Calculated properties

- ZnRhHfSc (F-43m, No. 216), neutral Hf-on-Zn antisite defect (Hf(Zn)), 32 atoms per supercell: DFT-PBEsol near-Fermi-level density of states (DOS, window half-width ≈ 0.4 eV) 0.775 states/eV per atom
- Hf4TaNb2C7 (Cm): DFT-r2SCAN near-Fermi-level density of states (DOS, window half-width ≈ 0.4 eV) 0.250 states/eV per atom, mixing enthalpy with respect to C2/m Hf4Nb3C7 and C2/m Hf4Ta3C7 -1.079 meV atom⁻¹
- ordered Sc1.5Al0.5N (P6_3/mmc, No. 194), substitutional S impurity at the N site (S(N)), 1 of 16 replaced: DFT-HSE06 near-Fermi-level density of states (DOS, window half-width ≈ 0.4 eV) 0.257 states/eV per atom
- AlRu4Ta3 (P4/mmm, No. 123), substitutional Si impurity at the Al site (Si(Al)), 1 of 4 replaced: DFT-PBEsol near-Fermi-level density of states (DOS, window half-width ≈ 0.4 eV) 0.615 states/eV per atom